Computed values

With DFT-LDA, we obtain for rhombohedral Li₄ZnSi₂ [R3̄m, no. 166] an atomic volume of 14.9 Å³ per atom.
With r²SCAN, we obtain for trigonal Sr₄Cu₄Cd [P3̄m1, no. 164] an atomic volume of 29.6 Å³ per atom.